Within r2SCAN+rVV10 with HSE06 band edges, LaOF (101) [P4/nmm] on YVO₄ (100) [I4₁/amd] is found to have a valence offset (film less substrate) of 1.16 eV and a conduction offset (film less substrate) of 3.10 eV.

Within r2SCAN+rVV10 with HSE06 band edges, P212121 BaSiO3(001) on Fm-3m LiI(110) is found to have a valence offset (film less substrate) of -1.75 eV and a conduction offset (film less substrate) of -0.258 eV.